First-principles data

Crystal & Space group & System & Theory & Remark & Result \\
\hline
La2IrIn8 & Cmmm & Hf substituting for La, 1 in 6 & r²SCAN+SOC & - & density of states within about 0.4 eV of the Fermi level 0.376 states/eV per atom \\
hexagonal V$_{3}$S$_{4}$ (trivanadium tetrasulfide) & P6$_{3}$/m, #176 & titanium-for-vanadium substitution, 1 in 12 & r²SCAN & - & substitution energy -1.06 eV \\
rhombohedral WIr$_{3}$ZrHf & R3m, #160 & - & r²SCAN & doubtful: the cell and its end members may not have kept one structure & energy of mixing from HfZrW4 and HfZrIr4 in the F-43m structure -112.7 meV/atom \\
wolframite-type MgWO4 & P2/c & Sr substituting for W, 1 in 8 & GGA-PBEsol & - & net spin moment of the cell 4 μB; largest spin moment on one atom 0.750 μB \\